DFT results

Q: What does SevenNet-0 (machine-learned potential) give for a (100)-oriented SrPt₂CuGa surface [I-4m2, #119] (slab thickness = 8.3 Å)?
A: The surface energy is 0.90 J/m².